- gas-phase protolysis Ti(CH3)2Cp2 + HCOOH → Ti(HCOO)(CH3)2Cp + CpH: transition-state theory with Eckart tunneling on ωB97M-V//ωB97X-D3(BJ) (remark: this method missed its lab check on rates; part of the path wasn't followed, so the barrier may be higher) log10 k at 100 °C (high-pressure limit, k in cm³ molecule⁻¹ s⁻¹) -28.2, log10 k at 200 °C (high-pressure limit, k in cm³ molecule⁻¹ s⁻¹) -25.4, log10 k at 300 °C (high-pressure limit, k in cm³ molecule⁻¹ s⁻¹) -23.5, log10 k at 400 °C (high-pressure limit, k in cm³ molecule⁻¹ s⁻¹) -22.1
- amorphous indium-gallium oxide (1:1 In:Ga), Ga atom (bonded to 5 O; 2.32 Å from the defect) at interstitial H (charge -1; as a hydroxyl; nearest metals Ga at 2.3 Å, Ga at 2.6 Å, In at 2.6 Å, In at 2.9 Å and Ga at 3.1 Å): LAK on r2SCAN geometries (remark: such values missed their lab check; a learned potential made the glass; metals trap two of the electrons, and in HSE06 such forms are almost never as stable as charge +1; includes a lasting rearrangement of the glass) ⁷¹Ga QCC (C_Q) -30.6 MHz
- regular Si-N bond close to the interface between nitrided SiO2 and polar-face 4H-SiC, 0.3 Å into the amorphous SiO2 from interface 1, the Si face, (0001), of 4H-SiC against nitrided SiO2, total charge 0, reaction: Si-N + HF → Si-F + H-N: RPBE (remark: one path at one site in one model; an end point may not be fully relaxed; the path dips below its start; not checked against measurements) ΔE_rxn 0.44 eV
- amorphous phase of In-Ga-Zn-O with 1:1:2 cation stoichiometry, Ga atom (bonded to 5 O; to 4 O without the defect; 3.44 Å from the defect) at an O vacancy (charge +2; the missing O was bonded to 4 Zn; nearest metals Zn at 1.9 Å, Zn at 2.2 Å, Zn at 2.4 Å, Zn at 2.7 Å and Zn at 2.9 Å): r²SCAN (remark: not checked against measurements; a learned potential made the glass; without the cell's charged background, about 0.2 eV higher per unit of positive charge; with the core hole its sign may differ) Ga 1s XPS binding energy shift (initial-state approximation) referenced to the mean of all Ga sites in the defect-free film 0.45 eV, initial-state chemical shift of the Ga 1s XPS binding energy from the same atom's defect-free value 0.27 eV
- Sb-substituted AlN in the zinc blende structure, with a Sb cation site fraction of 8.33%, relaxed lattice parameters and positions (zero stress), one Al44Sb4N48 SQS, no configurational averaging: r2SCAN+rVV10 (remark: not checked against measurements) energy relative to the wurtzite-type (B4) structure 32.3 meV per formula unit
- oxidation by aqueous H2SO5 of the Si-Si bond at a (100)-like SiHF-Si edge site of the H-terminated Si10 cage model of silicon, 3 additional explicit water molecules, 1 M preassociated etchant, stepwise oxidation: ωB97M-V/C-PCM//B3LYP-D4 (remark: this method missed its lab check; the change with temperature is unreliable) per-bond log10 TST rate (rate in s⁻¹) for 1 M preassociated etchant at T = 80 °C -5.6, per-bond log10 TST rate (rate in s⁻¹) for 1 M preassociated etchant at T = 130 °C -4.6
- diffusion of the pair of substitutional Zr and a vacancy on Si sites along the (112)[1-10] symmetric tilt grain boundary in C11b WSi2: r²SCAN (remark: not checked against measurements) segregation energy of the defect from the WSi2 lattice interior (negative = trapped at the boundary) -3.21 eV
- the aqueous cleavage of the Si-N bond of Si(OSiH3)2(NH2)-NHSiH3 (a cluster model of silicon oxynitride) by F⁻ with NH4⁺, 3 further explicit waters, etchant at 1 mol/L, its parts already together, an alternative to the lowest path found, associative path: LC-ωPBE-D3(BJ)/SMD//B3LYP-D4 (remark: this method missed its lab check; ωB97M-V's Si-N barriers are far below those from measured etch rates) Gibbs energy of activation at 25 °C taken as the largest increase from the reactants or any preceding minimum 48.7 kJ/mol
- hydroxylated monoclinic HfO2(001), with 7.6 bridging OH per nm², C atom (in C9H21O3Ti; bonded to H, O and 2 C; one of 3 alike) of the adsorbed product of the step O-H* + Ti(OiPr)4 → O-Ti(OiPr)3* + iPrOH, coverage 0.95 per nm²: PBEsol ΔSCF on r2SCAN+rVV10 geometries (remark: its lab check passed, but had no case like this; the product may have lower forms) C 1s BE (vs. E_vac of the adsorbate-free surface, one-point calibration to experiment) 291.43 eV
- bare monoclinic ZrO2(001), ordered monolayer of the alcohol C4H10O (R-OH → RO* + H*, R = butyl, H* on a surface anion), 2.48 molecules per nm², 2 per cell: BEEF-vdW on rev-vdW-DF2 geometries (remark: this kind of calculation missed its lab check; such changes were mostly too negative; the surface may rebuild to a lower form) coating-induced work function change Δφ from the vacuum level shift under flat-band conditions -0.95 eV
- cubic Y2O3 in Ia-3, Ca on Y's site next to Si on Y's site, charge 0, C1 symmetry, local vibrational mode: the highest of 4, mainly a stretch of O-Si: r²SCAN (remark: its lab check passed, but had no case like this) harmonic wavenumber 805 1/cm, harmonic vibrational frequency with silicon-30 substituted for the defect's silicon-28 atom 793 1/cm, harmonic LVM frequency with one ¹⁶O located 1.67 Å from the defect Si replaced by ¹⁸O 791 1/cm
- bare GaSb(110) slab, etch step *GaF + HF(g) → *GaF-F + H (on 1 Sb), where F is shared with Ga (HF splitting its H-F bond; once the site has reacted with 1 HF), computational cell spanning 1.58 nm² in the surface plane: r2SCAN+rVV10 ZPE correction to E_a (adsorbed state → TS) -0.11 eV, zero-point correction to the barrier measured from the separated reactants -0.07 eV, zero-point energy correction to the adsorption energy prior to reaction 0.04 eV, change in zero-point energy from the separated reactants to the product -0.02 eV